Calculations on Ca₃Ga₃Ge₃O₁₄ (P321) with r2SCAN yield a plasma frequency of 0.66 eV, an rms Fermi velocity ⟨v_F²⟩^(1/2) of 0.78 ×10⁵ m/s, an interconnect figure of merit ρλ of 96.2 ×10⁻¹⁶ Ω m², a lowest free-carrier plasma energy of 0.34 eV, a maximum Drude plasma frequency of 1.03 eV and a ρλ along the most favorable axis of 41.0 ×10⁻¹⁶ Ω m². With r2SCAN, we obtain for V₅GaB₂ (I4/mcm) a plasma frequency of 2.44 eV, an rms Fermi velocity ⟨v_F²⟩^(1/2) of 2.40 ×10⁵ m/s, an interconnect figure of merit ρλ of 20.8 ×10⁻¹⁶ Ω m², a lowest free-carrier plasma energy of 2.16 eV, a maximum Drude plasma frequency of 2.57 eV and a ρλ along the most favorable axis of 19.2 ×10⁻¹⁶ Ω m².